First-principles data

Compound  Space group  expt.  Theory  Result
ScCo₃B₂  P6/mmm, #191  -  GGA-PBEsol  density 6.79 g/cm3; DOS at the Fermi level 0.46 per eV per atom
CsBi2ClF6  Cmcm  -  r²SCAN+rVV10  density 6.38 g/cm3; ΔE vs. competing phases 47 meV atom⁻¹; cohesion energy 3.81 eV atom⁻¹
Na₂GeWN₄  Pmn2₁, #31  -  r²SCAN  density 5.27 g/cm3; ΔE vs. competing phases 19 meV atom⁻¹; cohesion energy 4.62 eV atom⁻¹
Ti2SnAs  P-6m2  -  r²SCAN  density 6.11 g/cm3; ΔE vs. competing phases 151 meV atom⁻¹; cohesion energy 4.46 eV atom⁻¹; DOS at the Fermi level 1.00 per eV per atom
AuBr₂F  C2/m, #12  -  r²SCAN+rVV10  density 5.41 g/cm3; ΔE vs. competing phases 105 meV atom⁻¹; cohesion energy 2.33 eV atom⁻¹
Ga₃AlSe₄  P3m1, #156  -  rev-vdW-DF2  density 4.59 g/cm3; ΔE vs. competing phases 11 meV atom⁻¹
TlAuTe2  P4/mbm  -  r²SCAN+rVV10  density 8.64 g/cm3; ΔE vs. competing phases 7 meV atom⁻¹; cohesion energy 2.97 eV atom⁻¹; DOS at the Fermi level 0.04 per eV per atom
CaYTl₂  Fm3̄m, #225  -  GGA-PBE  density 7.85 g/cm3; ΔE vs. competing phases 21 meV atom⁻¹; cohesion energy 2.92 eV atom⁻¹; DOS at the Fermi level 0.65 per eV per atom
fluorite-type manganese(II) fluoride  -  MnF2 (P42/mnm): density 3.891 g/cm³ (298 K), cohesive energy 294 kcal/mol (total bonding energy per mole of formula units)  r²SCAN  density 4.49 g/cm3; ΔE vs. competing phases 34 meV atom⁻¹; cohesion energy 4.52 eV atom⁻¹
EuCuCl₄  Fddd, #70  -  r²SCAN+rVV10  density 4.02 g/cm3; ΔE vs. competing phases 25 meV atom⁻¹; cohesion energy 3.83 eV atom⁻¹; DOS at the Fermi level 0.60 per eV per atom
Hf₄N₅  C2/m, #12  -  GGA-PBE  density 11.19 g/cm3; ΔE vs. competing phases -32 meV atom⁻¹; cohesion energy 7.41 eV atom⁻¹; DOS at the Fermi level 0.18 per eV per atom
TaW₂S₆  Cm, #8  -  optB88-vdW  density 7.30 g/cm3; DOS at the Fermi level 0.37 per eV per atom
RbGaBr3  P21/c  -  r²SCAN+rVV10  density 3.76 g/cm3; ΔE vs. competing phases -21 meV atom⁻¹; cohesion energy 3.05 eV atom⁻¹
BaCa₂Bi₂  Pnma, #62  -  r²SCAN+rVV10  density 5.99 g/cm3; ΔE vs. competing phases 75 meV atom⁻¹; cohesion energy 3.41 eV atom⁻¹
cesium dimolybdate  C2/c, #15  -  r²SCAN  density 3.92 g/cm3; cohesion energy 5.19 eV atom⁻¹
YZrSi  P4/nmm  -  r²SCAN  density 5.04 g/cm3; cohesion energy 5.54 eV atom⁻¹; DOS at the Fermi level 0.711 per eV per atom
NdYSbTe₃  Pmm2, #25  -  r²SCAN+rVV10  density 6.98 g/cm3; ΔE vs. competing phases 33 meV atom⁻¹; DOS at the Fermi level 0.13 per eV per atom
SrSn₃S₄  R3m, #160  -  r²SCAN+rVV10  density 4.49 g/cm3; ΔE vs. competing phases 43 meV atom⁻¹; cohesion energy 4.06 eV atom⁻¹
Nb₃As₂Se₅  I4mm, #107  -  r²SCAN  density 7.12 g/cm3; ΔE vs. competing phases 62 meV atom⁻¹; cohesion energy 4.55 eV atom⁻¹
Rh₆In₂Sn₃B₂  P6̄2m, #189  -  r²SCAN  density 9.64 g/cm3; ΔE vs. competing phases 13 meV atom⁻¹; cohesion energy 5.05 eV atom⁻¹; DOS at the Fermi level 0.29 per eV per atom
SrSi₂B₂O₈  Pnma, #62  -  r²SCAN+rVV10  density 3.43 g/cm3; ΔE vs. competing phases -14 meV atom⁻¹; cohesion energy 6.66 eV atom⁻¹
thallium gallium diselenide  I4/mcm, #140  density 6.72 g/cm³ (TlSe type, high-pressure form II, directly measured density)  r²SCAN+rVV10  density 6.94 g/cm3; ΔE vs. competing phases -81 meV atom⁻¹; cohesion energy 3.37 eV atom⁻¹
PtSiS  R3, #146  -  r²SCAN  density 8.65 g/cm3; ΔE vs. competing phases 11 meV atom⁻¹; cohesion energy 5.25 eV atom⁻¹
SrTh(O₂)₃  Pm3̄, #200  -  r²SCAN  density 6.76 g/cm3; cohesion energy 5.40 eV atom⁻¹
Y2AsTeS2  P-4m2  -  r²SCAN+rVV10  density 5.53 g/cm3; cohesion energy 5.16 eV atom⁻¹; DOS at the Fermi level 0.13 per eV per atom
MgAl₂HfN₄  R3m, #160  -  r²SCAN  density 5.92 g/cm3; cohesion energy 5.88 eV atom⁻¹
Rh₂PtBe₄  I4/mmm, #139  -  r²SCAN+rVV10  density 10.03 g/cm3; ΔE vs. competing phases 30 meV atom⁻¹; cohesion energy 5.43 eV atom⁻¹; DOS at the Fermi level 0.19 per eV per atom
Pt₂SbTe₂  P6₃/mmc, #194  -  r²SCAN+rVV10  density 10.98 g/cm3; ΔE vs. competing phases 31 meV atom⁻¹; cohesion energy 4.42 eV atom⁻¹; DOS at the Fermi level 0.34 per eV per atom
metaarsenous acid  Pca2₁, #29  -  r²SCAN+D4  density 3.28 g/cm3; ΔE vs. competing phases 42 meV atom⁻¹
Nb₆CuGe  Pm3̄, #200  -  r²SCAN  density 8.56 g/cm3; ΔE vs. competing phases 91 meV atom⁻¹; cohesion energy 5.90 eV atom⁻¹; DOS at the Fermi level 1.23 per eV per atom
sodium peroxide  P6₃/mmc, #194  Na2O2 (hexagonal, P-62m): density 2.6 g/cm³  r²SCAN+rVV10  density 2.70 g/cm3; ΔE vs. competing phases 15 meV atom⁻¹; cohesion energy 3.21 eV atom⁻¹
K2Pd3IrTe4  P-4m2  -  r²SCAN  density 6.97 g/cm3; ΔE vs. competing phases 192 meV atom⁻¹; cohesion energy 3.47 eV atom⁻¹; DOS at the Fermi level 0.81 per eV per atom